Computed values

## dried amorphous SiO2, with strained, exposed Si and 1.4 free OH per nm², C atom (in C2H8NSi; bonded to 3 H and N; one of 2 alike) of reacted SiH3(NMe2) (split into C2H8NSi (on O) and H (on Si)), coverage 0.69 per nm²
HSE06 ΔSCF on r²SCAN+rVV10 geometries results
remark: not checked against measurements; one small patch, and a learned potential made the glass; the surface is metastable, as it has a lower form; other products may be lower
core-level C 1s binding-energy shift (relative to C bonded to 3 H and N in gaseous SiH3(NMe2)): -0.18 eV

## c-boron nitride, carbon incorporated on the boron sublattice complexed with carbon incorporated on the nitrogen sublattice, charge 0, atom: C with 1 C at 1.50 Å and 3 B at 1.58 Å, part of the defect
PBEsol ΔSCF on r²SCAN geometries results
remark: such values missed their lab check
C 1s core-level shift with respect to C_N in the -1 charge state: 2.04 eV

## a-HfO₂ with OH coverage of 6.7 nm⁻², C atom (in C4H12HfN2; bonded to 3 H and N; one of 4 alike) of the adsorbed product of the step O-H* + O-Hf(NMe2)3* → (O)2Hf(NMe2)2* + HNMe2 (earlier: Hf(NMe2)4 binds at O-H and loses NMe2 as HNMe2), adsorbed at an areal density of 0.84/nm²
r²SCAN ΔSCF on r²SCAN+rVV10 geometries results
remark: not checked against measurements; one small patch, and a learned potential made the glass; the product may have lower forms
C 1s core-level shift (CLS) vs. C bonded to 3 H and N in gas-phase TDMAH, averaged over 8 such atoms: -1.30 eV
ΔEIS(C 1s) relative to C bonded to 3 H and N in gaseous Hf(NMe2)4, averaged over 8 such atoms: -0.20 eV
screening contribution to the C 1s CLS relative to gas-phase TDMAHf (C bonded to 3 H and N, averaged over 8 such atoms): -1.10 eV

## GaN(0001) with 0.75 ML OH and 0.25 ML H₂O together capping every top Ga atom, C atom (in C5HF6O2, which has no bond to the surface; bonded to 3 F and C; one of 2 alike) of reacted hexafluoroacetylacetone (enol) (split into C5HF6O2 (with no bond to the surface) and H (on O)), adsorbed at an areal density of 0.95/nm²
PBEsol ΔSCF on r²SCAN+rVV10 geometries results
remark: not checked against measurements; the slab has an unscreened polarization field; the surface is metastable, as it has a lower form; other products may be lower
core-level C 1s binding-energy shift relative to C bonded to 3 F and C in gaseous Hhfac, a mean over 2 such atoms: -1.92 eV

## bare Rh(111) surface, C atom (in CH3; bonded to 3 H, and to 3 Rh of the surface) of the adsorbed product of the step Pt(MeCp)Me3 → Pt(MeCp)Me2* + Me*, adsorbed at an areal density of 1.01/nm²
r²SCAN ΔSCF on r²SCAN+rVV10 geometries results
remark: not checked against measurements; the product may have lower forms
core-level C 1s binding-energy shift (relative to C bonded to 3 H and C in gaseous Pt(MeCp)Me3, after adding the adsorbate-free surface's work function): -1.66 eV
initial-state part of the C 1s shift (relative to C bonded to 3 H and C in gaseous Pt(MeCp)Me3, after adding the adsorbate-free surface's work function): 1.86 eV
final-state (screening) part of the C 1s shift (relative to C bonded to 3 H and C in gaseous Pt(MeCp)Me3, after adding the adsorbate-free surface's work function): -3.52 eV

## a-Al₂O₃ with OH coverage of 7.2 nm⁻², C atom (in a molecule with no bond to the surface; bonded to H, 2 C and Ru; C-C 1.41 to 1.42 Å, C-Ru 2.25 Å; one of 6 alike) of intact adsorbed (benzene)(1,3-cyclohexadiene)ruthenium, adsorbed at an areal density of 0.90/nm²
r²SCAN ΔSCF on r²SCAN+rVV10 geometries results
remark: not checked against measurements; one small patch, and a learned potential made the glass; the surface is metastable, as it has a lower form
core-level C 1s binding-energy shift (relative to C bonded to H, 2 C and Ru in gaseous Ru(C6H6)(chd), a mean over 6 such atoms): -0.51 eV
initial-state part of the C 1s shift (relative to C bonded to H, 2 C and Ru in gaseous Ru(C6H6)(chd), a mean over 6 such atoms): 0.15 eV
final-state (screening) part of the C 1s shift (relative to C bonded to H, 2 C and Ru in gaseous Ru(C6H6)(chd), a mean over 6 such atoms): -0.66 eV

## Ru(0001) slab with an ordered (2×2) overlayer of O adatoms in threefold hcp positions (¼ monolayer), C atom (in CH3ClSi; bonded to 3 H and Si) of reacted SiMeCl3 (split into CH3ClSi (on O and Ru) and 2 × Cl (on Ru)), adsorbed at an areal density of 0.99/nm²
RPBE ΔSCF on r²SCAN+rVV10 geometries results
remark: not checked against measurements; other products may be lower
core-level C 1s binding-energy shift (relative to C bonded to 3 H and Si in gaseous SiMeCl3, after adding the adsorbate-free surface's work function): -1.99 eV

## bare AlN(101̄0) surface, C atom (in C4H12N2Sn; bonded to 3 H and N; C-N 1.47 Å; one of 2 alike) of reacted Sn(NMe2)4 (split into C4H12N2Sn (on Al and N), C2H6N (on Al and N) and C2H6N (on Al)), adsorbed at an areal density of 0.59/nm²
HSE06 ΔSCF on r²SCAN+rVV10 geometries results
remark: not checked against measurements; other products may be lower
C 1s core-level shift relative to C bonded to 3 H and N in gas-phase Sn(NMe2)4: -0.70 eV

## hydroxyl-covered wurtzite-type ZnO(0001) bearing 5.6 bridge-bonded OH groups per square nanometer, C atom (in C3H9O3Sn; bonded to 3 H and O; one of 3 alike) of the adsorbed product of the step O-H* + Sn(OMe)4 → O-Sn(OMe)3* + MeOH, adsorbed at an areal density of 0.92/nm²
PBEsol ΔSCF on r²SCAN+rVV10 geometries results
remark: not checked against measurements; the slab has an unscreened polarization field; the product may have lower forms
core-level C 1s binding-energy shift (relative to C bonded to 3 H and O in gaseous Sn(OMe)4): -2.65 eV

## bare Ir(111), C atom (bonded to H and 2 C) of intact adsorbed Ir(acac)3, coverage 0.63 per nm²
r²SCAN ΔSCF on r²SCAN+rVV10 geometries results
remark: not checked against measurements; a charge-transfer final state, so the main line may lie higher
core-level C 1s binding-energy shift (relative to C bonded to H and 2 C in gaseous Ir(acac)3, after adding the adsorbate-free surface's work function): 0.68 eV
final-state (screening) part of the C 1s shift (relative to C bonded to H and 2 C in gaseous Ir(acac)3, after adding the adsorbate-free surface's work function): -1.34 eV

## bare W(110), C atom (bonded to H, 2 C and Zr, and to W of the surface; one of 2 alike) of intact adsorbed ZrCp(NMe2)3, coverage 0.88 per nm²
RPBE ΔSCF on r²SCAN+rVV10 geometries results
remark: not checked against measurements; partly dissociated, with a bond stretched by over 18%
core-level C 1s binding-energy shift (relative to C bonded to H, 2 C and Zr in gaseous ZrCp(NMe2)3, after adding the adsorbate-free surface's work function): -0.84 eV

## SiO2 on the polar faces of 4H-SiC, C atom (bonded to 3 Si at 1.79 Å; 2.2 Å from the defect's centre; 3.9 Å into the 4H-SiC from the interface at the Si face (0001) of 4H-SiC) at a Si vacancy with added 2 H (charge -2; 3.4 Å into the 4H-SiC from the interface at the Si face (0001) of 4H-SiC) in a stack
HSE06 ΔSCF results
remark: atoms' shifts narrowly missed their lab check; one small model of the interface
ΔEB(C 1s) relative to the same atom in the defect-free system: -2.61 eV